CaNi2P2Si (I4/mmm, no. 139) by DFT-r2SCAN -> theoretical E_gap 0.0 eV
Cl2CsI4Nb (Cm, no. 8) by HSEsol -> theoretical E_gap 1.4 eV
AgCsS4Sc2 (R-3m, no. 166) by DFT-HSE06 -> theoretical E_gap 2.4 eV
C3Er2Mo2 (C2/m, no. 12) by DFT-r2SCAN (remark: 4f levels left out) -> theoretical E_gap 0.0 eV